{"formula": "a-InGaZnO₄", "case": "Ga atom (bonded to 4 O; 3.69 Å from the defect) at an O vacancy (charge 0; the missing O was bonded to 3 In and 1 Ga; nearest metals In at 1.5 Å, In at 2.1 Å, Ga at 2.5 Å, In at 2.8 Å and Ga at 3.5 Å)", "xc": "DFT (r2SCAN)", "remark": "such values missed their lab check; a learned potential made the glass", "quadrupole coupling C_Q of ⁷¹Ga [MHz]": -12.4, "field-gradient asymmetry η": 0.38}